* N dangling bond (backed by two Si) with added H near the interface of Si3N4 on the polar faces of GaN, Ga-face (0001) GaN/a-Si3N4 interface 1, 3.3 Å into the Si3N4: HSE06 (remark: one site in one model; the defect moves or rebonds away from this site; a lower structure may be missing; not checked against measurements) binding energy (positive if bound) relative to a free H atom (Fermi level at mid-gap of GaN) 3.88 eV, binding energy (positive if bound) relative to a free H atom (Fermi level at the CBM of GaN) 2.27 eV
* an O vacancy with added H near the interface of amorphous SiO2 on amorphous InGaZnO4 (model 2), 1.7 Å into the amorphous SiO2 from interface 1: HSE06 (remark: one site in one model; includes a wider rearrangement of the stack; not checked against measurements) binding energy (positive if bound) relative to a free H atom (charge -1 before and after) 4.28 eV
* C on N's site with added H near the interface of Al2O3 on GaN(0001), depth 1.5 Å in the GaN, Ga-polar (0001) face against Al2O3, interface 1: HSE06 (remark: one site in one model; includes a wider rearrangement of the stack; its depth differs with its charge; not checked against measurements) binding energy (positive if bound) relative to a free H atom (charge +4 before and after) 3.32 eV, binding energy (positive if bound) relative to a free H atom (charge +3 before and after) 2.69 eV, binding energy (positive if bound) relative to a free H atom (charge +2 before and after) 2.70 eV
* defect complex of an oxygen vacancy and an added hydrogen atom near the a-Al2O3/a-SiO2 heterointerface, z = 2.1 Å into amorphous Al2O3, with z = 0 at interface 1: HSE06 (remark: one site in one model; the defect moves or rebonds away from this site; includes a wider rearrangement of the stack; not checked against measurements) binding energy (positive if bound) relative to a free H atom (Fermi level at the CBM of amorphous Al2O3) 4.03 eV